Relaxed structures from a DFT study of the aqueous equilibrium [Ru(OH)4(H2O)2] + C6H8O7 ⇌ [Ru(C6H5O7)(OH)(H2O)2] + 3 H2O; ligand, in any protonation state: citrate

They can include metastable forms and fragments. Learned potentials proposed many of the starting structures.

A dissolved species (6 C, 10 H, 10 O and 1 Ru atoms, triplet), relaxed in B3LYP-D4 in a continuum of water:
27
pbc="F F F"
Ru -0.684 -1.035 -1.183
O 0.75 -0.373 -0.138
C 0.418 0.905 0.377
C 0.581 1.96 -0.735
C -0.191 1.748 -2.03
O -0.698 0.571 -2.323
O -0.309 2.677 -2.825
C 1.346 1.222 1.544
C 1.241 0.237 2.681
O 2.209 0.41 3.584
O 0.379 -0.615 2.797
C -1.077 0.88 0.813
O -1.78 -0.028 0.193
O -1.54 1.68 1.614
H 0.325 2.958 -0.353
H 1.647 1.987 -1.019
H 2.388 1.249 1.191
H 1.125 2.224 1.945
O 0.405 -2.047 -2.391
O -0.877 -2.712 0.082
O -2.373 -1.773 -2.241
H 1.333 -1.758 -2.371
H -3.217 -1.323 -2.06
H -2.547 -2.728 -2.164
H -0.486 -2.567 0.964
H -0.464 -3.521 -0.27
H 2.095 -0.227 4.317

A dissolved species (6 C, 12 H, 11 O and 1 Ru atoms, triplet), relaxed in B3LYP-D4 in a continuum of water:
30
pbc="F F F"
Ru -1.524 -0.465 -0.277
O 0.193 0.099 -0.896
C 1.147 0.32 0.134
C 2.499 -0.222 -0.354
C 2.497 -1.642 -0.863
O 1.748 -2.478 -0.139
O 3.146 -2.013 -1.824
C 1.308 1.866 0.383
C 0.826 2.435 1.708
O -0.466 2.424 1.973
O 1.609 2.923 2.515
C 0.682 -0.377 1.432
O -0.578 -0.742 1.441
O 1.416 -0.522 2.398
H 2.872 0.418 -1.165
H 3.228 -0.169 0.472
H 0.758 2.366 -0.427
H 2.365 2.138 0.297
O -2.035 1.359 0.297
O -1.266 -2.277 -0.825
O -3.426 -1.153 0.44
O -2.447 -0.016 -2.121
H 1.836 -3.387 -0.486
H -1.074 2.013 1.245
H -2.188 1.957 -0.453
H -0.327 -2.483 -0.979
H -3.594 -0.942 1.375
H -4.196 -0.818 -0.051
H -1.83 -0.007 -2.875
H -3.18 -0.604 -2.375

A dissolved species (6 C, 10 H, 10 O and 1 Ru atoms, triplet), relaxed in B3LYP-D4 in a continuum of water:
27
pbc="F F F"
Ru -0.759 -1.013 -1.162
O 0.759 -0.423 -0.191
C 0.52 0.868 0.341
C 0.666 1.92 -0.777
C -0.203 1.759 -2.017
O -0.805 0.621 -2.269
O -0.316 2.699 -2.802
C 1.53 1.137 1.451
C 1.451 0.148 2.587
O 2.493 0.254 3.416
O 0.551 -0.652 2.763
C -0.948 0.906 0.865
O -1.723 0.032 0.283
O -1.328 1.722 1.692
H 0.491 2.928 -0.375
H 1.71 1.892 -1.13
H 2.548 1.124 1.036
H 1.374 2.143 1.871
O 0.191 -1.997 -2.498
O -0.82 -2.713 0.08
O -2.548 -1.68 -2.084
H 1.145 -1.804 -2.489
H -3.356 -1.181 -1.872
H -2.769 -2.623 -1.992
H -1.681 -3.167 0.118
H -0.567 -2.52 1.002
H 2.395 -0.38 4.153

A dissolved species (6 C, 10 H, 10 O and 1 Ru atoms, triplet), relaxed in B3LYP-D4 in a continuum of water:
27
pbc="F F F"
Ru -0.602 1.149 0.683
O 0.262 -0.544 0.822
C 0.546 -1.237 -0.372
C -0.736 -1.556 -1.167
C -1.628 -0.409 -1.61
O -1.734 0.662 -0.865
O -2.306 -0.517 -2.63
C 1.645 -0.505 -1.175
C 1.508 0.99 -1.439
O 0.783 1.728 -0.644
O 2.15 1.497 -2.359
C 1.142 -2.6 0.059
O 1.521 -3.439 -0.732
O 1.211 -2.788 1.367
H -1.38 -2.187 -0.53
H -0.479 -2.146 -2.054
H 1.793 -1.008 -2.139
H 2.593 -0.593 -0.618
O -1.948 0.703 1.947
O 0.673 1.846 2.206
O -1.429 3.089 0.551
H 0.857 -1.975 1.801
H -1.966 -0.246 2.162
H 0.221 2.291 2.945
H 1.222 1.146 2.603
H -2.07 3.214 -0.171
H -1.847 3.437 1.358

A dissolved species (6 C, 10 H, 10 O and 1 Ru atoms, singlet), relaxed in B3LYP-D4 in a continuum of water:
27
pbc="F F F"
Ru -0.413 0.35 1.852
O -0.299 0.773 0.06
C 0.143 -0.268 -0.829
C -0.893 -0.409 -1.948
C -2.261 -0.845 -1.478
O -2.465 -1.48 -0.463
O -3.292 -0.531 -2.269
C 1.482 0.178 -1.463
C 2.538 0.555 -0.451
O 3.032 -0.498 0.204
O 2.908 1.695 -0.239
C 0.318 -1.59 -0.041
O 0.156 -1.494 1.242
O 0.618 -2.633 -0.616
H -0.967 0.547 -2.488
H -0.547 -1.162 -2.675
H 1.858 -0.64 -2.093
H 1.29 1.056 -2.092
O 1.083 0.533 2.922
O -1.975 -0.328 2.571
O -1.032 2.309 2.434
H -3.021 -0.005 -3.042
H 3.685 -0.201 0.867
H 1.63 -0.277 2.905
H -2.009 -1.301 2.482
H -1.2 2.893 1.674
H -0.367 2.773 2.974

A dissolved species (6 C, 12 H, 11 O and 1 Ru atoms, singlet), relaxed in B3LYP-D4 in a continuum of water:
30
pbc="F F F"
Ru 1.671 -0.853 1.739
O -2.926 0.865 -0.475
C -1.532 0.78 -0.683
C -0.995 2.212 -0.994
C 0.508 2.358 -1.028
O 1.174 2.805 -0.109
O 1.055 1.961 -2.178
C -1.265 -0.18 -1.866
C -1.594 -1.619 -1.549
O -2.82 -1.977 -1.924
O -0.83 -2.396 -0.996
C -0.854 0.27 0.604
O 0.382 0.004 0.438
O -1.505 0.174 1.654
H -1.374 2.878 -0.209
H -1.414 2.519 -1.963
H -1.873 0.164 -2.713
H -0.207 -0.136 -2.143
O 0.561 -0.764 3.213
O 2.839 0.541 1.375
O 1.594 -2.372 0.686
O 3.129 -1.772 2.993
H -3.073 0.837 0.489
H -0.306 -0.388 2.921
H 3.332 -2.686 2.725
H 0.887 -2.279 0.007
H -2.982 -2.91 -1.683
H 2.026 2.058 -2.133
H 2.408 1.216 0.81
H 3.984 -1.308 2.991

A dissolved species (6 C, 12 H, 11 O and 1 Ru atoms, singlet), relaxed in B3LYP-D4 in a continuum of water:
30
pbc="F F F"
Ru 1.455 -0.979 0.785
O 0.333 0.574 0.732
C -0.715 0.779 -0.193
C -1.381 -0.553 -0.59
C -0.432 -1.379 -1.438
O 0.631 -1.841 -0.88
O -0.669 -1.545 -2.649
C -0.125 1.557 -1.404
C -1.077 1.928 -2.529
O -1.429 3.079 -2.727
O -1.505 0.97 -3.348
C -1.771 1.65 0.524
O -2.802 2.011 -0.006
O -1.463 1.973 1.769
H -2.306 -0.363 -1.145
H -1.631 -1.103 0.327
H 0.315 2.488 -1.026
H 0.691 0.947 -1.821
O 2.841 -0.459 -0.316
O -0.204 -1.524 2.237
O 2.502 -0.117 2.42
O 1.967 -2.695 1.368
H -1.183 0.051 -3.141
H -0.584 1.562 1.958
H 2.657 -0.714 -1.242
H -0.578 -0.736 2.666
H 0.142 -2.08 2.954
H 2.636 -0.743 3.153
H 2.035 0.643 2.809
H 1.651 -3.382 0.752

A dissolved species (6 C, 14 H, 12 O and 1 Ru atoms, singlet), relaxed in B3LYP-D4 in a continuum of water:
33
pbc="F F F"
Ru 2.042 0.721 0.536
O -3.393 -0.969 -1.241
C -2.136 -0.807 -0.6
C -1.945 0.659 -0.144
C -1.891 1.622 -1.309
O -0.953 2.545 -1.334
O -2.73 1.573 -2.205
C -1.033 -1.36 -1.548
C 0.375 -1.224 -1.002
O 0.742 -0.003 -0.851
O 1.067 -2.222 -0.721
C -2.17 -1.668 0.675
O -3.294 -2.325 0.899
O -1.224 -1.747 1.437
H -1.071 0.756 0.502
H -2.833 0.938 0.446
H -1.099 -0.791 -2.487
H -1.258 -2.412 -1.762
O 3.034 -1.265 0.76
O 1.121 2.336 0.281
O 3.268 1.652 1.997
O 3.392 0.812 -0.795
O 1.066 -0.008 1.988
H -3.541 -0.184 -1.806
H -0.228 2.435 -0.643
H -3.932 -2.107 0.184
H 2.897 -1.581 1.668
H 2.412 -1.813 0.198
H 1.449 3.069 0.832
H 3.054 1.342 2.895
H 4.223 1.494 1.89
H 4.24 1.152 -0.458
H 0.349 -0.618 1.715

A dissolved species with 12 outer waters (6 C, 34 H, 22 O and 1 Ru atoms, triplet), relaxed in B3LYP-D4 in a continuum of water:
63
pbc="F F F"
Ru -0.464 0.231 -0.587
O 1.082 0.947 0.3
C 0.813 2.273 0.724
C 0.931 3.236 -0.476
C 0.079 2.928 -1.693
O -0.542 1.787 -1.795
O -0.014 3.751 -2.609
C 1.82 2.675 1.8
C 1.805 1.77 3.008
O 2.956 1.705 3.636
O 0.803 1.159 3.375
C -0.653 2.314 1.253
O -1.397 1.329 0.817
O -1.073 3.225 1.951
H 0.712 4.267 -0.162
H 1.978 3.221 -0.82
H 2.83 2.696 1.369
H 1.598 3.696 2.15
O 0.552 -0.785 -1.903
O -0.568 -1.429 0.649
O -2.221 -0.42 -1.427
H 1.487 -0.519 -1.899
H -2.696 0.17 -2.088
H -2.412 -1.393 -1.585
H 0.049 -1.448 1.452
H -0.374 -2.256 0.123
H 2.909 1.103 4.462
O 2.909 0.208 5.749
H 2.696 -0.739 5.538
H 3.776 0.19 6.184
O -0.154 -0.211 -4.517
H -0.784 -0.89 -4.803
H 0.05 -0.437 -3.577
O 3.087 -0.746 1.023
H 2.458 -0.052 0.71
H 3.789 -0.26 1.481
O -2.744 -2.997 -1.541
H -1.824 -3.335 -1.512
H -3.016 -2.982 -0.59
O 1.074 -1.511 2.685
H 0.882 -0.634 3.08
H 1.9 -1.34 2.161
O -3.422 1.21 -3.105
H -2.744 1.619 -3.7
H -4.059 0.782 -3.698
O 0.002 -3.314 -1.158
H 0.723 -3.953 -1.054
H 0.379 -2.531 -1.63
O -1.33 3.366 -7.177
H -0.422 3.269 -7.5
H -1.318 2.966 -6.274
O -1.382 2.251 -4.655
H -0.892 1.391 -4.63
H -0.921 2.819 -4
O 2.19 -2.341 5.096
H 1.788 -2.186 4.209
H 2.945 -2.926 4.932
O -3.197 -2.553 1.148
H -2.365 -2.042 1.149
H -3.009 -3.337 1.712
O -2.686 -4.784 2.736
H -2.455 -5.56 2.202
H -1.911 -4.643 3.303
